formula & system & functional & remark & result \\
\hline
a-SiO$_2$ surface with OH coverage of 4.1 nm⁻² & etch step (*O)3SiF + CF4(g) → (*O)2SiF2 + *OCF3 (CF4 breaking the Si-O back bond), 1.45 nm² slab cell, reaction at the Si with starting bonds of 1.56 Å to F and 1.61, 1.62 and 1.63 Å to O, of which the 1.63 Å one is cleaved & rev-vdW-DF2//r2SCAN+rVV10 & not checked against measurements; one patch of a glass that a learned potential made; one site of one small amorphous model; the surface is metastable, as it has a lower form & reactant adsorption energy (negative if bound) -0.52 eV; relative energy of the product (separated reactants = 0) -1.64 eV \\
low-density a-InGaZnO$_4$ model with ρ = 5.24 g·cm⁻³ & metal atom (of those within 4 Å) whose 1s level changes most at interstitial H (charge +1) & HSE06 ΔSCF on r2SCAN geometries & not checked against measurements; a learned potential made the glass; without the cell's charged background, about 0.2 eV higher per unit of positive charge; some sites include a lasting rearrangement of the glass & avg. ΔBE(In 3d) (6 In sites, vs. mean In BE of the defect-free film) 0.26 eV; ΔE$_B$(In 3d) relative to the In average in the defect-free film (minimum of 6 In sites) -0.11 eV; In 3d chemical shift with respect to the average In 3d binding energy in the defect-free film, highest of 6 sites where that atom is indium 0.76 eV; avg. ΔBE(Zn 2p) (14 Zn sites, vs. mean Zn BE of the defect-free film) 0.39 eV; ΔE$_B$(Zn 2p) relative to the Zn average in the defect-free film (minimum of 14 Zn sites) -0.10 eV; Zn 2p chemical shift with respect to the average Zn 2p binding energy in the defect-free film, highest of 14 sites where that atom is zinc 1.08 eV \\